First-principles data

Q: What does PW6B95-D3(BJ)//ωB97X-D3(BJ) give for the gas-phase reaction HfCp2Cl2 + Si(OH)(NH2)3 → Hf(OSi(NH2)3)Cp2Cl + HCl (second reactant: a molecular model of a silanol on nitride; surface modeled: silicon nitride) (remark: not checked against measurements)?
A: The enthalpy change of the reaction at 298 K is 8.5 kJ mol⁻¹.

Q: What does r2SCAN+rVV10 give for a single Ru adatom on 1 ML pseudomorphic Ag/Mo(110) (remark: the clean slab's structure differs between functionals; the added element's arrangement is assumed)?
A: The energy change on exchange with a top-layer atom is -2.901 eV.

Q: What does HSE06-D3(BJ) on r2SCAN+rVV10 geometries give for a 5-layer stack of WS2 in AbA CaC BcB CbC BaB stacking (atomic planes listed from the bottom, A/B/C for anions and a/b/c for cations) (remark: not checked against measurements)?
A: The potential step (top vacuum minus bottom vacuum) is 49.7 mV and the out-of-plane 2D polarization (positive upward) is 0.440 pC/m.

Task: estimate the HSE06 ΔSCF on r2SCAN+rVV10 geometries result for a surface Hf atom (bonded to 7 O; 1.8 Å below the adsorbate-free surface's top heavy atom) beside reacted HCOOH (split into CHO2 (on Hf) and H (on O)) on hydroxylated monoclinic HfO$_{2}$ ($\bar{1}$11) facet with 2.3 terminal OH and 2.3 μ-OH groups per nm² (adsorbed at a surface density of 0.76 × 10¹⁴ per cm²) (remark: its lab check passed, but had no case like this; its calibration, in a metal, may not carry over; other products may be lower; less sure for a transition metal in a compound).
Answer: BE(Hf 4f7/2) relative to E$_{vac}$ of the surface prior to adsorption (single-line experimental calibration) 21.51 eV

Task: estimate the r2SCAN+rVV10 result for polar orthorhombic (Pca21) ZrO2 with Gd on 6.25% of the cation sites and compensating vacancies on 1.56% of the O sites ((111) film at +1% biaxial strain, one quasi-random Zr30Gd2O63 cell, uniform polarization reversal through the tetragonal structure) (remark: the tetragonal structure is distorted; 4f levels left out).
Answer: transition-state volume per cation 34.67 Å3 and calculated band gap (at the transition state) 4.18 eV

Task: estimate the PBEsol + defect scattering theory result for Cu on Ru's site in Ru [P63/mmc].
Answer: Δρ$_{0}$,avg/c in the dilute limit 5.00 μΩ cm per at.%

Task: estimate the scalar-relativistic LDA result for the Be–Ne pair (neutral atoms, isolated) (ΔE = E$_{pair}$ − ΣE_atom, lowest electronic state identified) (remark: not checked against measurements).
Answer: interaction energy at a separation of 2 Å 0.359 eV, interaction energy at a separation of 2.2 Å 0.191 eV, interaction energy at a separation of 2.4 Å 0.086 eV, interaction energy at a separation of 2.6 Å 0.024 eV, interaction energy at a separation of 2.8 Å -0.008 eV and interaction energy at a separation of 3 Å -0.021 eV

Q: What does r2SCAN + transition-state theory with r2SCAN vibrations give for the Pd adatom on Pd/Si-terminated Fe2P-type Pd2Si(10-10) (ideal cut, lowest-energy termination) (remark: this method missed its lab check on pure metals' adatoms; the vibrations may not be converged with the k-points; the crystal distorts easily, so it may depend on the cell; may be far off, as the crystal is nearly unstable)?
A: The log10 D$_{defect}$ (cm²/s) at 300 °C, ∥ [001] is -9.5, the common logarithm of the surface mass-transport product δD (cm³/s) for diffusion along [001] in stoichiometric material at 100 °C is -24.2, the common logarithm of the surface mass-transport product δD (cm³/s) for diffusion along [001] in stoichiometric material at 300 °C is -19.8 and the common logarithm of the surface mass-transport product δD (cm³/s) for diffusion along [001] in stoichiometric material at 400 °C is -18.6.